Calculated properties

Formula & Space group & System & Method & Remark & Result \\
\hline
δ-Ni$_{3}$Sb (001) & - & - & BEEF-vdW, on RPBE's structures & - & adsorption energy of H by BEEF-vdW -0.47 eV; adsorption energy of OOH by BEEF-vdW 3.48 eV; adsorption energy of H less that of OOH by BEEF-vdW -3.95 eV \\
Li$_{8}$TaNb$_{7}$O$_{24}$ & R3 & - & HSE06 & - & calculated band gap 5.2 eV \\
Sc$_{3}$InS$_{6}$ & R3 & V$_{S}^{0}$ center, S-rich & r2SCAN & - & formation energy 2.7 eV \\
Rb$_{2}$SeS & Cmcm & - & HSE06 & - & calculated least direct gap 2.04 eV; calculated band gap with spin-orbit coupling 2.03 eV \\
LuYO2(O2) & Cm & (010) surface & the study of adsorption in HSE06 (starting from r2SCAN's structures) & - & adsorption energy of F by HSE06 -0.13 eV \\
LaCoSb2 & P4/nmm & - & r2SCAN & - & formation energy -0.7 eV/atom \\
GdIr (010) & Cmcm & - & r2SCAN & on (010), next to Gd and Ir & energy of H2O's fragments side by side in r2SCAN -2.44 eV \\
stannite-type CuZn$_{2}$InS$_{4}$ & - & - & TASK & - & calculated excess of the least direct gap over the band gap in TASK 0.00 eV \\
MgZrN$_{2}$ & I4$_{1}$/amd & V$_{N}^{0}$ center, N-rich & r2SCAN & - & formation energy 3.3 eV \\
Ba$_{4}$Zr$_{3}$TiO$_{12}$ & Im$\bar{3}$m & - & r2SCAN+rVV10 & - & net magnetic moment 0.0 μB/atom \\
Na$_{2}$CdCl$_{4}$ (111) & Pbam & - & r2SCAN & - & surface energy 0.2 J/m2 \\
NiCu$_{8}$ & I4/mmm & - & r2SCAN & - & density 9.26 g/cm³; energy above competing phases 7 meV/atom; cohesive energy 3.97 eV/atom; states at Fermi level 0.31 per eV per atom \\
KTaO3 & Pm-3m & - & DD-r2SCANH with spin-orbit coupling & - & excess of the least direct gap over the band gap by DD-r2SCANH 0.57 eV \\
ScZr3N4 & Pm-3m & - & r2SCAN & - & bulk modulus 253 GPa \\
Ti3P-type Nb$_{3}$Si & P4$_{2}$/n & - & r2SCAN+rVV10 & - & bulk modulus 194 GPa \\
Ba4Pd & P2/m & (100) surface & r2SCAN & - & adsorption energy of H by r2SCAN -0.70 eV; adsorption energy of O by r2SCAN -2.60 eV; adsorption energy of H less that of O by r2SCAN 1.89 eV \\
arsenopyrite-type IrN$_{2}$ & - & - & r2SCANh & - & formation energy 0.3 eV/atom \\
Ta5NbC4 & C2/m & - & r2SCAN & - & mean energy of a set of vacancies 2.50 eV \\
Hf$_{2}$TiC$_{3}$ & P$\bar{3}$m1 & oxygen dissolved at low concentration & r2SCAN & - & heat of solution of O on C's site -5.50 eV; heat of solution of O on C's site at saturation -0.21 eV; change of volume by one atom of O on C's site -0.3 Å³ \\
Ca$_{3}$Al$_{2}$O$_{6}$ & I4/mmm & - & r2SCAN+rVV10 & - & electrons' distance to the next band at their edge 1.24 eV; holes' least distance to the next band, among the states near their edge 0.17 eV; hole mass in the lightest direction 0.71 mₑ; distance from the holes' edge to the other spin's 0.00 eV; holes' distance to the next band at their edge 0.20 eV \\
Sr7Bi3O2 & I4/mmm & (001) surface & r2SCAN & - & adsorption energy of whole H2O in r2SCAN -0.84 eV \\
LuWO$_{4}$ & P2/c & - & r2SCAN+U+rVV10 & - & net magnetic moment 0.0 μB/atom \\
LaRuGa$_{3}$ & Pm$\bar{3}$m & - & r2SCAN+rVV10 & - & largest atomic moment 0.07 μB; magnetisation 0.01 T; size of the spin polarisation at Fermi level 21 % \\
tetragonal YOF & - & vanadium dopant on an Y site & the study of a defect in DD-RSH-CAM (with r2SCAN's lattice and size correction) & - & defect's donor level by DD-RSH-CAM, below the conduction-band bottom 5.94 eV; defect's acceptor level by DD-RSH-CAM, above the valence-band top 5.43 eV; defect's deepest level by DD-RSH-CAM, from the nearer band edge 3.09 eV \\